Computed values

ωB97X-D3(BJ) gives gaseous PdMe2(PMe3)⁺ (doublet, rearranged, cation of: dimethyl(trimethylphosphine)palladium) a shortest palladium–carbon distance of 2.514 Å and a R_Pd–P of 2.250 Å.